First-principles data

We ran r2SCAN+rVV10 on the (100) surface of Cs2Ge2SiO7 (space group Pmn21) and found that its surface energy is 0.51 J/m².

When the (21-2) surface of Mg6FeRh3B20 (space group Pm) is calculated with r²SCAN, the surface energy is 1.73 J/m².

When α-BaAl$_{2}$Ge$_{2}$(201) surface is calculated with r²SCAN, the surface energy is 0.78 J/m².

We ran r²SCAN on MnCo$_{4}$Al$_{5}$(211) surface (space group P4/m) and found that its surface energy is 2.06 J/m².

When the (100) surface of AsS3 (space group I213) is calculated with r2SCAN+rVV10, the surface energy is 0.38 J/m².

We ran r²SCAN on TlVO$_{3}$(100) surface (space group Pbcm) and found that its surface energy is 0.20 J/m².

We ran r²SCAN on Co$_{3}$CuSi$_{4}$(11$\bar{2}$3) surface (space group R3) (spin-restricted) and found that its surface energy is 1.42 J/m².

When Cs$_{15}$CuPd$_{8}$I$_{16}$Cl$_{32}$(112) surface (space group Cm) is calculated with r²SCAN, the surface energy is 0.12 J/m².

We ran r2SCAN+rVV10 on CuGaCOCl$_{4}$(111) surface (space group P$\bar{1}$) (remark: perhaps lowered by a distortion) and found that its surface energy is 0.20 J/m².

When LiSr$_{7}$Ir$_{16}$O$_{48}$(0001) surface (space group P31m) is calculated with r²SCAN (remark: may be polar), the surface energy is 0.75 J/m².

When NiAs-type MgSe(11$\bar{2}$4) surface is calculated with r²SCAN, the surface energy is 0.61 J/m².

We ran r²SCAN on the (0001) surface of GeSi (space group R-3m) and found that its surface energy is 1.12 J/m².

When Pb$_{2}$ZrTiO$_{6}$(001) surface (space group I4mm) is calculated with r²SCAN, the surface energy is 0.75 J/m².

We ran r²SCAN on the (110) surface of CaBi4O9 (space group P2/c) and found that its surface energy is 0.62 J/m².

We ran r2SCAN+rVV10 on CsAcTi$_{2}$O$_{6}$(110) surface (space group Pm$\bar{3}$m) and found that its surface energy is 1.10 J/m².

When the (310) surface of CuAg3Au2 (space group C2/m) is calculated with r²SCAN, the surface energy is 0.95 J/m².